Si3H8 on MnP-type RhSi(011) (axes b < a < c), Si termination, precovered with 12.6 Si per nm² (simulation cell of 1.58 nm² in the surface plane) was studied in rev-vdW-DF2 (remark: the search may have missed a lower arrangement of the layer), where its silicon–hydrogen bond length in the adsorbate equals 1.50 Å and its intra-adsorbate Si–Si bond length equals 2.35 Å.